DFT results

MoCl5 + H2O2 → Mo(OOH)Cl4 + HCl protolysis transition state in the gas phase, reaction path with spin multiplicity 2
functional: ωB97X-D3(BJ)
forming H–Cl bond length: 1.44 Å
Mayer bond order between the bond-forming H and Cl atoms: 0.65

saddle point of the gas-phase SiCl(CH3)3 + C6H5OH → Si(CH3)3(OC6H5) + HCl reaction, singlet path; second reactant: a molecular model of a phenolic hydroxyl; surface modeled: an oxidised carbon mask, or a resist
functional: ωB97X-D3(BJ)
forming H–Cl bond length: 1.95 Å
Mayer bond order between the bond-forming H and Cl atoms: 0.18

protolysis transition state (MoCl5 + CH3CH(CH3)OH → Mo(CH3CH(CH3)O)Cl4 + HCl, gas phase), reaction path with spin multiplicity 2
functional: ωB97X-D3(BJ)
forming H–Cl bond length: 1.46 Å
Mayer bond order between the bond-forming H and Cl atoms: 0.62

the transition state of the gas-phase protolysis MoO2Cl2 + CH3CH(CH3)OH → MoO2(CH3CH(CH3)O)Cl + HCl, singlet path
functional: ωB97X-D3(BJ)
forming H–Cl bond length: 1.47 Å
Mayer bond order between the bond-forming H and Cl atoms: 0.61

saddle point of the gas-phase HfCl4 + SiH3OH → Hf(OSiH3)Cl3 + HCl reaction, singlet path; second reactant: a molecular model of a lone silanol, in its smallest model; surface modeled: silica
functional: ωB97X-D3(BJ)
forming H–Cl bond length: 1.43 Å
Mayer bond order between the bond-forming H and Cl atoms: 0.68

transition state of the gas-phase reaction HfCpCl3 + SiH(OSiH3)3 → Hf(Si(OSiH3)3)CpCl2 + HCl, singlet path; second reactant: a molecular model of a hydride; surface modeled: silica
functional: ωB97X-D3(BJ)
remark: another of the model's groups binds in the highest saddle, which may lie too low
forming H–Cl bond length: 1.36 Å
Mayer bond order between the bond-forming H and Cl atoms: 0.71

SiHCl3···(CH3)2NNH2 precursor complex on the gas-phase protolysis pathway to SiHCl2NHN(CH3)2 + HCl, 2S+1 = 1
functional: ωB97X-D3(BJ)
separation of the hydrogen and chlorine atoms between which the reaction forms a bond: 2.51 Å
Mayer bond order for the hydrogen–chlorine bond established in the course of the reaction: 0.04

the reactant complex of the gas-phase protolysis Al(CH3)2Cl + H2O2 → Al(CH3)2(OOH) + HCl, singlet
functional: ωB97X-D3(BJ)
separation of the hydrogen and chlorine atoms between which the reaction forms a bond: 2.21 Å
Mayer bond order for the hydrogen–chlorine bond established in the course of the reaction: 0.11

pre-reaction complex of the gas-phase protolysis WCl5 + CH3CH(CH3)OH → W(CH3CH(CH3)O)Cl4 + HCl, doublet spin state
functional: ωB97X-D3(BJ)
separation of the hydrogen and chlorine atoms between which the reaction forms a bond: 2.65 Å
Mayer bond order for the hydrogen–chlorine bond established in the course of the reaction: 0.02

RhCl(PF3)2···HI precursor complex on the gas-phase protolysis pathway to RhI(PF3)2 + HCl, 2S+1 = 1
functional: ωB97X-D3(BJ)
separation of the hydrogen and chlorine atoms between which the reaction forms a bond: 2.73 Å
Mayer bond order for the hydrogen–chlorine bond established in the course of the reaction: 0.03

the reactant complex of the gas-phase protolysis RhCl(CO)2 + HCOOH → Rh(HCOO)(CO)2 + HCl, singlet
functional: ωB97X-D3(BJ)
separation of the hydrogen and chlorine atoms between which the reaction forms a bond: 1.92 Å
Mayer bond order for the hydrogen–chlorine bond established in the course of the reaction: 0.22

saddle point for the gas-phase TaCl5 + SiHCl3 → Ta(SiCl3)Cl4 + HCl silylation reaction, on the S = 0 spin surface
functional: ωB97X-D3(BJ)
forming H–Cl bond length: 1.41 Å
Mayer bond order between the bond-forming H and Cl atoms: 0.59